| formula | symmetry | functional | calculated energy band gap [eV] |
|---|---|---|---|
| K2ReBrCl6 | P1 | hybrid DFT (HSE06) | 0.92 |
| trigonal BiPtAlO6 | P-31c, #163 | DFT (r2SCAN) | 0.00 |
| tetragonal CaMnF4 | P4/nbm, #125 | hybrid DFT (HSE06) | 6.12 |
| triclinic NaCdSe | P-1, #2 | hybrid DFT (HSE06) | 1.70 |
| orthorhombic LiBa2UTe5 | Cmc21, #36 | hybrid DFT (HSE06) | 0.44 |
| rhombohedral NaRu(PO4)2 | R-3, #148 | hybrid DFT (HSE06) | 2.05 |
| tetragonal BeAl2S4 | I-4, #82 | hybrid DFT (HSE06) | 3.93 |
| tetragonal BaAgZr2F11 | I41/a, #88 | hybrid DFT (HSE06) | 5.69 |